First-principles data

crystal & symmetry & case & theory & remark & result \\
\hline
sapphire (Al$_{2}$O$_{3}$) & - & C$_{Al}$-Mg$_{Al}$ associate, in its lowest form at each charge & DD-r²SCAN & the supercell may bias an open shell's anisotropy; not checked against measurements & strain derivative of the defect formation energy, dE_f/dε, for biaxial tension in the (001) plane, q = +1, E$_{F}$ at the VBM 33 meV/%; minimum ∂E$_{form}$/∂ε over orientations, uniaxial tension along [100] with lateral relaxation, charge state +1, Fermi level at E$_{v}$ -7 meV/%; formation energy change per unit tensile strain under [100] uniaxial stress, highest value over orientations, q = +1, E$_{F}$ at the valence band maximum 28 meV/% \\
β-Ga2O3 & C2/m & Hf on Ga's site next to Zn on Ga's site, in its lowest form at each charge & DD-r²SCAN & the supercell may bias an open shell's anisotropy; not checked against measurements & strain derivative of the defect formation energy, dE_f/dε, for biaxial tension in the (001) plane, q = +1, E$_{F}$ at the VBM -233 meV/%; strain derivative of the defect formation energy under uniaxial tension along [100], charge state +1, Fermi level at the VBM -73 meV/% \\
monoclinic ZrO2 & P21/c & Mo on Zr's site, in its lowest form at each charge & HSE06 & the supercell may bias an open shell's anisotropy; not checked against measurements & strain derivative of the defect formation energy, dE_f/dε, for biaxial tension in the (001) plane, q = +1, E$_{F}$ at the VBM 137 meV/%; strain derivative of the defect formation energy under uniaxial tension along [100], charge state +1, Fermi level at the VBM 65 meV/% \\
low quartz (SiO$_{2}$) & - & Al$_{Si}$-K$_{i}$ associate, in its lowest form at each charge & r²SCAN & the supercell may bias an open shell's anisotropy; depends on the cell's size; not checked against measurements & strain derivative of the defect formation energy, dE_f/dε, for biaxial tension in the (001) plane, q = +1, E$_{F}$ at the VBM -209 meV/%; minimum ∂E$_{form}$/∂ε over orientations, uniaxial tension along [100] with lateral relaxation, charge state +1, Fermi level at E$_{v}$ -123 meV/%; formation energy change per unit tensile strain under [100] uniaxial stress, highest value over orientations, q = +1, E$_{F}$ at the valence band maximum -25 meV/% \\
ZrHfO$_{4}$ & Pc & Al$_{Zr}$-Ti$_{Hf}$ associate, an ordered alloy, in its lowest form at each charge & HSE06 & the pair may not be bound; the supercell may bias an open shell's anisotropy; not checked against measurements & strain derivative of the defect formation energy, dE_f/dε, for biaxial tension in the (001) plane, q = -3, E$_{F}$ at the VBM -16 meV/%; strain derivative of the defect formation energy under uniaxial tension along [100], charge state -3, Fermi level at the VBM 5 meV/% \\
Si2N2O & Cmc21 & B on Si's site next to N on O's site, in its lowest form at each charge & HSE06 & the supercell may bias an open shell's anisotropy; not checked against measurements & strain derivative of the defect formation energy, dE_f/dε, for biaxial tension in the (001) plane, q = -1, E$_{F}$ at the VBM 43 meV/%; strain derivative of the defect formation energy under uniaxial tension along [100], charge state -1, Fermi level at the VBM -5 meV/% \\
rutile SnO2 & P42/mnm & Zn on Sn's site next to interstitial H, in its lowest form at each charge & DD-r²SCAN & the supercell may bias an open shell's anisotropy; not checked against measurements & formation energy sensitivity to equibiaxial tensile strain in the (001) plane for the defect with charge 0, ∂E$_{form}$/∂ε -97 meV/%; lowest slope of formation energy vs. tensile strain among defect orientations, uniaxial stress along [100], charge 0 -25 meV/%; strain derivative of the defect formation energy for uniaxial stress along [100] (tensile strain positive), charge state 0, maximum over defect orientations -14 meV/% \\
HfSiO4 & I41/amd & Al on Si's site next to Ti on Hf's site, in its lowest form at each charge & r²SCAN & the supercell may bias an open shell's anisotropy; not checked against measurements & strain derivative of the defect formation energy, dE_f/dε, for biaxial tension in the (001) plane, q = +1, E$_{F}$ at the VBM 108 meV/%; minimum ∂E$_{form}$/∂ε over orientations, uniaxial tension along [100] with lateral relaxation, charge state +1, Fermi level at E$_{v}$ 40 meV/%; formation energy change per unit tensile strain under [100] uniaxial stress, highest value over orientations, q = +1, E$_{F}$ at the valence band maximum 62 meV/% \\
cubic Sc$_{2}$O$_{3}$ & - & N$_{O}$-V$_{Sc}$ associate, in its lowest form at each charge & DD-r²SCAN & the supercell may bias an open shell's anisotropy; not checked against measurements & min. slope of formation energy vs. (001) biaxial tensile strain across orientational variants of the defect, q = +1, E$_{F}$ = VBM -34 meV/%; biaxial strain coefficient of the defect formation energy ((001) plane, tensile positive), highest value over all orientations, charge state +1, Fermi energy at the valence-band edge 41 meV/%; minimum ∂E$_{form}$/∂ε over orientations, uniaxial tension along [110] with lateral relaxation, charge state +1, Fermi level at E$_{v}$ -20 meV/%; formation energy change per unit tensile strain under [110] uniaxial stress, highest value over orientations, q = +1, E$_{F}$ at the valence band maximum 52 meV/% \\
beta-Si$_{3}$N$_{4}$ & P6$_{3}$/m & C$_{N}$-Mg$_{Si}$ associate, in its lowest form at each charge & r²SCAN & the supercell may bias an open shell's anisotropy; not checked against measurements & formation energy sensitivity to equibiaxial tensile strain in the (001) plane for the defect with charge 0, ∂E$_{form}$/∂ε -372 meV/%; lowest slope of formation energy vs. tensile strain among defect orientations, uniaxial stress along [100], charge 0 -152 meV/%; strain derivative of the defect formation energy for uniaxial stress along [100] (tensile strain positive), charge state 0, maximum over defect orientations -43 meV/% \\
baddeleyite-type HfO$_{2}$ & - & Sc$_{Hf}$-H$_{i}$ associate, in its lowest form at each charge & HSEsol & the supercell may bias an open shell's anisotropy; not checked against measurements & strain derivative of the defect formation energy, dE_f/dε, for biaxial tension in the (001) plane, q = +1, E$_{F}$ at the VBM -58 meV/%; strain derivative of the defect formation energy under uniaxial tension along [100], charge state +1, Fermi level at the VBM -9 meV/% \\
MgO & - & B$_{Mg}$-Li$_{Mg}$ associate, in its lowest form at each charge & DD-r²SCAN & the supercell may bias an open shell's anisotropy; not checked against measurements & min. slope of formation energy vs. (001) biaxial tensile strain across orientational variants of the defect, q = +1, E$_{F}$ = VBM -29 meV/%; biaxial strain coefficient of the defect formation energy ((001) plane, tensile positive), highest value over all orientations, charge state +1, Fermi energy at the valence-band edge -26 meV/%; minimum ∂E$_{form}$/∂ε over orientations, uniaxial tension along [110] with lateral relaxation, charge state +1, Fermi level at E$_{v}$ -44 meV/%; formation energy change per unit tensile strain under [110] uniaxial stress, highest value over orientations, q = +1, E$_{F}$ at the valence band maximum 20 meV/% \\
argutite (GeO$_{2}$) & - & Pd$_{Ge}$ center, in its lowest form at each charge & HSE06 & the supercell may bias an open shell's anisotropy; not checked against measurements & strain derivative of the defect formation energy, dE_f/dε, for biaxial tension in the (001) plane, q = -1, E$_{F}$ at the VBM -196 meV/%; strain derivative of the defect formation energy under uniaxial tension along [100], charge state -1, Fermi level at the VBM -54 meV/% \\
hexagonal La2O3 & P-3m1 & Hf on La's site next to a vacancy of La, in its lowest form at each charge & HSE06 & the supercell may bias an open shell's anisotropy; not checked against measurements & strain derivative of the defect formation energy, dE_f/dε, for biaxial tension in the (001) plane, q = -3, E$_{F}$ at the VBM -148 meV/%; minimum ∂E$_{form}$/∂ε over orientations, uniaxial tension along [100] with lateral relaxation, charge state -3, Fermi level at E$_{v}$ -48 meV/%; formation energy change per unit tensile strain under [100] uniaxial stress, highest value over orientations, q = -3, E$_{F}$ at the valence band maximum -12 meV/% \\
rhombohedral AlLaO$_{3}$ & R$\bar{3}$c & Hf$_{Al}$-Sr$_{La}$ associate, in its lowest form at each charge & HSEsol & rough, as the host's stress is far from linear; the supercell may bias an open shell's anisotropy; not checked against measurements & strain derivative of the defect formation energy, dE_f/dε, for biaxial tension in the (001) plane, q = +1, E$_{F}$ at the VBM -343 meV/%; minimum ∂E$_{form}$/∂ε over orientations, uniaxial tension along [100] with lateral relaxation, charge state +1, Fermi level at E$_{v}$ -98 meV/%; formation energy change per unit tensile strain under [100] uniaxial stress, highest value over orientations, q = +1, E$_{F}$ at the valence band maximum -27 meV/% \\